cubic platinum dialuminide (PtAl2) in Fm-3m, vacancy-mediated tungsten diffusion, Al-site substitutional–vacancy pair, vacancy also on the Al site; r2SCAN meta-GGA (remark: not checked against measurements); vacancy–solute binding energy, positive for attraction: 0.02 eV
cubic AlIr in Pm-3m, vacancy-mediated vanadium diffusion, Al-site substitutional–vacancy pair, vacancy also on the Al site; PBEsol on r2SCAN geometries (remark: not checked against measurements); vacancy–solute binding energy, positive for attraction: 0.02 eV
hexagonal vanadium aluminum carbide (V2AlC) in P6_3/mmc, vacancy-mediated tantalum diffusion, Al-site substitutional–vacancy pair, vacancy also on the Al site; optB86b-vdW on r2SCAN geometries (remark: not checked against measurements); vacancy–solute binding energy, positive for attraction: 0.00 eV
cubic AlOs in Pm-3m, vacancy-mediated rhenium diffusion, starting from Re_Os + V_Os, lowest-energy pair with Re moved to the Al site; PBEsol on r2SCAN geometries (remark: not checked against measurements; the host rearranges differently round the pair and the lone vacancy); vacancy–solute binding energy, positive for attraction: -0.02 eV